DFT results

Ni_La in A-La2O3 (spin-polarized, total moment 1 μB at charge state -2 and 0 μB at charge state -3) was studied in r²SCAN (remark: it has rearranged away from the named sites; this method missed its lab check), where its trap level Et − Ev (-2/-3) equals 3.40 eV and its trap depth Ec − Et (-2/-3) equals 0.82 eV.
Within rev-vdW-DF2, H transfer to the surface (SiH3N(CH3)2* → SiH2N(CH3)2* + H*) on the Si-terminated TaSi2(10-12) slab with a preadsorbed Br layer of 7.9 atoms nm⁻² (simulation cell of 1.53 nm² in the surface plane) (remark: the layer has a lower arrangement that the search missed; the surface itself rearranges; the layer rearranges into a higher form than its reference, and a lower one may exist; may include a further rebuilding of the surface) is found to have a Si–H distance in the transition state, breaking bond of 2.28 angstrom, a magnitude of the TS imaginary frequency with the slab atoms held fixed of 386 cm^-1, a Bader charge on the adsorbate in the transition state (net) of -0.48 e and a ZPE correction to Ea,fwd of -0.07 eV.